hexagonal PuH₃ (space group P6₃/mmc) by r2SCAN -> C11 189 GPa, C12 51.0 GPa, C13 8.6 GPa, C33 174 GPa, C44 34.7 GPa
ZrSeS (space group P2₁/m) by r2SCAN+rVV10 -> C44 10.3 GPa, C55 9.7 GPa, C66 50.4 GPa, C15 2.7 GPa, C25 -2.6 GPa, C35 0.9 GPa
TiPdZn₆ intermetallic (space group Amm2) by r2SCAN -> C44 33.0 GPa, C55 43.9 GPa, C66 69.6 GPa
Sr₂LaWO₆ (strontium lanthanum tungsten oxide) (space group P-1) by r2SCAN+U -> C44 53.6 GPa, C55 42.6 GPa, C66 65.4 GPa, C14 0.5 GPa, C15 6.3 GPa, C16 -1.1 GPa
Cu2ZnSiTe2Se2 (space group C2) by r2SCAN -> C46 1.1 GPa
perovskite NaWO₃ by r2SCAN+U -> C11 480 GPa, C12 82.3 GPa, C44 69.6 GPa
PtTe₂F (space group C2/m) by r2SCAN+rVV10 -> C46 -7.1 GPa
Fe₂Se₃ (iron selenide) (space group C2/m) by r2SCAN -> C11 80.2 GPa, C12 23.8 GPa, C13 36.0 GPa, C22 92.3 GPa, C23 35.6 GPa, C33 93.8 GPa
V₂CuSn intermetallic (space group P4/mmm) by r2SCAN -> C11 131 GPa, C12 127 GPa, C13 85.9 GPa, C33 235 GPa, C44 109 GPa, C66 95.2 GPa
Ti3Ta2Ge3 (space group P63/mcm) by r2SCAN -> C11 253 GPa, C12 150 GPa, C13 60.5 GPa, C33 348 GPa, C44 57.1 GPa
Ca13Nb3Si8O36 (space group P1) by r2SCAN -> C44 57.0 GPa, C55 49.6 GPa, C66 55.5 GPa, C14 1.5 GPa, C15 -3.3 GPa, C16 -8.6 GPa
Dy₁₁In₆Si₄ (dysprosium indium silicide) (space group I4/mmm) by r2SCAN -> C11 137 GPa, C12 47.4 GPa, C13 38.3 GPa, C33 125 GPa, C44 40.3 GPa, C66 53.1 GPa
NiRu₂Pt₈ intermetallic (space group C2/m) by r2SCAN -> C44 118 GPa, C55 77.2 GPa, C66 122 GPa, C15 -15.9 GPa, C25 4.1 GPa, C35 8.2 GPa
AgTe₂F₉ (space group P-1) by r2SCAN -> C24 3.5 GPa, C25 0.2 GPa, C26 -0.1 GPa, C34 6.4 GPa, C35 2.1 GPa, C36 2.2 GPa
Sc₃Ru₃Ge₂B (space group P-62m) by r2SCAN -> C11 295 GPa, C12 113 GPa, C13 100 GPa, C33 262 GPa, C44 116 GPa
GaTaO₄ (gallium tantalum oxide) (space group C2/m) by r2SCAN -> C11 273 GPa, C12 151 GPa, C13 138 GPa, C22 348 GPa, C23 119 GPa, C33 351 GPa